Computed values

HfSnS2Te2 in Imma, +2.4% biaxial strain in the (001) plane | r²SCAN | mean density of states in a window of roughly ±0.4 eV centred on EF 0.262 states/eV per atom | energy relative to the unstrained structure 4.531 meV/atom | average in-plane stress (tensile positive) 1.077 GPa
chalcopyrite AuInTe2 | r²SCAN | ρ_calc 7.055 g cm⁻³ | average distance from each atom to its closest neighbor 2.765 Å | cell parameter a 6.440 Å | unit-cell edge length c 12.87 Å | ⟨dNN⟩ (Au site, 4-fold coordination) 2.742 Å
KAlSTe in I212121, on the lattice of AgAlSTe | HSE06 | calculated electronic band gap 3.3 eV
Mn2SeTe in P3m1, on the lattice of Cd2SeTe | HISS | second-order elastic constant C44 14.02 GPa | maximum local spin moment 4.744 Bohr magnetons | Poisson's ratio from the Hill-averaged bulk and shear moduli 0.307 | longitudinal sound velocity vl (polycrystalline) 3.700 km/s | transverse acoustic velocity vT in polycrystalline form 1.951 km/s | elastic Debye temperature θD 205.4 K
Sb4TeSe3Br4 in P3m1 | HSE06+D3 | cell parameter a 8.146 Å | unit-cell edge length c 6.557 Å | ρ_calc 5.161 g cm⁻³ | average distance from each atom to its closest neighbor 2.787 Å
niobium disulfide in R-3m, -3% uniaxial strain along [11-20] | HISS | mean density of states in a window of roughly ±0.2 eV centred on EF 0.442 states/eV per atom | average band velocity magnitude at EF 5.976 10⁵ m/s
Sr2ZrTaO6 in Fm-3m, -0.5% uniaxial strain along [110] | r²SCAN+SOC | mean density of states in a window of roughly ±0.2 eV centred on EF 0.197 states/eV per atom
magnesium metagermanate in P4mm | r²SCAN+D3(BJ) | ρ_calc 4.346 g cm⁻³ | average distance from each atom to its closest neighbor 1.850 Å | cell parameter a 3.466 Å | unit-cell edge length c 4.610 Å | ⟨dNN⟩ (Ge site, 5-fold coordination) 1.832 Å [lab value: MgGeO3 (ilmenite, R-3): density = 4.97 g/cm³]
Pb3SnS4 in C2/m, C2/m order with 46% unlike pairs | SOGGA | energy relative to the C2/m ordering with 42% unlike pairs 0.682 meV/atom
InAlBAs3 in Pm, Pm order with 67% unlike pairs | GGA-PBEsol | energy relative to the P3m1 ordering with 33% unlike pairs -31.97 meV/atom
AgSnZnMnSe4 in C2, spins parallel | HSE06 | calculated electronic band gap 0.0 eV
BaCoC2O6 in R-3m | r²SCAN-L (remark: doubtful: it includes the strain energy of another functional's geometry) | heat of formation -1.8 eV atom⁻¹
Al3N2As in Cmc21, +2.25% biaxial strain in the (001) plane | GLLB-SC | average electron effective mass 0.37 m_e
TaAl in P4/mmm, on the lattice of TaRu | GGA-PBEsol | mean density of states in a window of roughly ±0.2 eV centred on EF 0.684 states/eV per atom | average band velocity magnitude at EF 5.241 10⁵ m/s
chalcopyrite cadmium silicon arsenide, -1% uniaxial strain along [001] | PET-OMAD-S (machine-learned potential) | energy relative to the unstrained structure 0.360 meV/atom | axial stress under uniaxial loading (tensile positive) -0.492 GPa
Pt4Co4Ga in I4/mmm | r²SCAN | mean density of states in a window of roughly ±0.2 eV centred on EF 0.600 states/eV per atom | spin polarisation near the Fermi level -54.77 % | Hill shear modulus 76.58 GPa | Young's modulus (Voigt–Reuss–Hill average) 204.6 GPa | second-order elastic constant C11 314.3 GPa | second-order elastic constant C12 128.1 GPa
Ba3Ga4Ge2 in C2/m, +0.75% biaxial strain in the (001) plane | r²SCAN | V/N 28 Å3/atom
RbCdCl2Br in P4/mmm | CHGNet 0.3.0 (machine-learned potential) | V/N 32 Å3/atom
Cu2CdO4 in I41/a, +1.5% biaxial strain in the (001) plane | HSE06 (remark: doubtful: two programs disagree under PBEsol) | calculated electronic band gap 1.7 eV
BaZrN2 in P4/nmm, +1.5% uniaxial strain along [001] | PET-OMAD-S (machine-learned potential) | energy relative to the unstrained structure 0.957 meV/atom | axial stress under uniaxial loading (tensile positive) 1.070 GPa
SrAg2GeS2Se2 in P1, -3% biaxial strain in the (010) plane | vdW-DF-cx | calculated electronic band gap 0.3 eV
TiNbSe4 in C2/m | BEEF-vdW (remark: doubtful: it includes the strain energy of another functional's geometry) | heat of formation -0.7 eV atom⁻¹
PdIn3Bi3 in I4mm | vdW-DF2 | calculated electronic band gap 0.0 eV
Co3PO8 in R-3m, at 20 GPa | LDA | mean density of states in a window of roughly ±0.4 eV centred on EF 0.693 states/eV per atom | spin polarisation near the Fermi level -54.03 % | maximum local spin moment 0.502 Bohr magnetons